DFT results

ordered Ga₀.₆Al₀.₄N (P2₁) was studied in r2SCAN, where its mass density equals 5.04 g/cm^3, its energy relative to competing phases equals 3 meV atom⁻¹ and its cohesive energy per atom equals 5.01 eV per atom.